Computed values

[r2SCAN+rVV10] CuInSe2 (101) grown on AlSb (110): work of separation per unit area = 0.829 J/m², shortest interatomic distance across the interface = 2.44 Å, interface dipole Δ = 0.257 eV
[r2SCAN+rVV10] tetragonal BaTiO3 (110) grown on MgAl2O4 (110): work of separation per unit area = 2.70 J/m², shortest interatomic distance across the interface = 1.83 Å, interface dipole Δ = -0.572 eV